Calculated properties

Compound	Symmetry	Functional	Magnetic moment [μB per atom]
Ba9B60O20	P21	r2SCAN meta-GGA	0.0